r²SCAN gives TiSi2C3 (No. 156) (at 15 GPa) a change in volume of -6.322 %.

r²SCAN predicts that Pb4CdSTe4 (No. 166) (at 8 GPa) has a change in volume of -12.03 %.

r²SCAN gives Zr3N2 (No. 166) (at 3 GPa) a change in volume of -1.489 %.

r²SCAN gives LaYO2 (No. 166) (at 1.5 GPa) a change in volume of -1.487 %.

GGA-PBEsol gives Y2O2Te (I4/mmm) (at 2.5 GPa) a change in volume of -2.725 %.

r²SCAN predicts that PbSnO3 (No. 148) (at 3 GPa) has a change in volume of -9.899 %.

r²SCAN predicts that Nb5Mo3 (No. 123) (at 4.5 GPa) has a change in volume of -2.035 %.

HSE predicts that famatinite InGa3As4 (at 1.5 GPa) has a change in volume of -2.082 %.

rev-vdW-DF2 gives Te2As2S (No. 166) (at 2 GPa) a change in volume of -4.567 %.

r²SCAN gives HgZnSe2 (No. 115) (at 4.5 GPa) a change in volume of -6.479 %.

r²SCAN gives Ga5P4Sb (No. 160) (at 1.5 GPa) a change in volume of -1.838 %.

r²SCAN gives Mg5ZnO6 (No. 187) (at 8 GPa) a change in volume of -4.879 %.

r2SCAN+D3(BJ) gives SiF4 (No. 217) (at 6 GPa) (remark: doubtful) a change in volume of -20.94 %.

r²SCAN gives AlB4N5 (No. 119) (at 10 GPa) a change in volume of -2.766 %.

r2SCAN+D3(BJ) gives Cr2S3Se (No. 156) (at 2 GPa) a change in volume of -4.259 %.

r²SCAN gives GaAlPSb (No. 115) (at 3 GPa) a change in volume of -3.936 %.

GGA-PBEsol predicts that Co2HfSi2 (No. 139) (at 4 GPa) has a change in volume of -1.842 %.

r²SCAN gives ScInGaN3 (No. 156) (at 6 GPa) a change in volume of -2.665 %.

r²SCAN predicts that Al4PAs3 (R3m) (at 6 GPa) has a change in volume of -6.348 %.

r²SCAN gives La2Ru2GeSi (No. 99) (at 2 GPa) a change in volume of -2.743 %.

r²SCAN gives Al2PSb (No. 160) (at 1 GPa) a change in volume of -1.410 %.

r²SCAN gives PbMg4SeTe4 (I4/mmm) (at 4 GPa) a change in volume of -6.680 %.

r²SCAN predicts that In2Ga2As3Sb (No. 156) (at 1 GPa) has a change in volume of -1.684 %.

r²SCAN gives In4BiSb3 (No. 107) (at 2 GPa) a change in volume of -6.327 %.